DFT results

1. C6H10S2 (P21/c), +1.5% biaxial strain in the (001) plane, other dimensions held: HSE06+D3 mean electron mass 0.88 electron masses
2. Li₅AgO₄ (C2/m, #12): PBEsol+D3 mean electron mass 0.95 electron masses
3. Pb2TiO4 (I4/mmm): AM05 (remark: doubtful) mean electron mass 0.65 electron masses
4. C₁₆H₁₀ZnN₄O₂ (P-1, #2): N12 (remark: doubtful) mean electron mass 5.82 electron masses
5. C6H12O6Re2S2 (P-1), at 2 GPa: hybrid DFT (HSE06) (remark: doubtful) mean electron mass 4.94 electron masses
6. C₈H₆Se₂ (P2₁/c, #14), cell parameters taken from C₈H₆S₂: TASK (remark: doubtful) mean electron mass 2.34 electron masses
7. Al₂B₄SbPAs₄ (Cm, #8): hybrid DFT (HSE06) (remark: doubtful) mean electron mass 0.33 electron masses
8. YTaO₄ (Cmc2₁, #36), cell parameters taken from BiTaO₄: DFT (r2SCAN) (remark: doubtful) mean electron mass 1.66 electron masses
9. C₅H₆IN₃O₂ (P2₁2₁2₁, #19), at 2 GPa: DFT (LDA) mean electron mass 3.44 electron masses
10. SnSi₅C₆ (R3, #146), -1% axial strain in the [0001] direction: DFT (r2SCAN) mean electron mass 0.38 electron masses
11. SnHgZn₂S₄ (I-42m, #121): GLLB-SC mean electron mass 0.91 electron masses
12. Sn₃P₄ (P-43m, #215), (111) biaxial strain, ε∥ = +1.6%, ε⊥ = 0: DFT-PBEsol mean electron mass 0.31 electron masses